Computed values

Task: estimate the r2SCAN+rVV10 result for the (110) surface of MnCoIrSi (F4̄3m, No. 216).
Answer: E_surf 2.4 J/m2

Task: estimate the DFT-r2SCAN result for the (132̄) surface of Mg₃MoN₄ (P1, No. 1).
Answer: E_surf 1.2 J/m2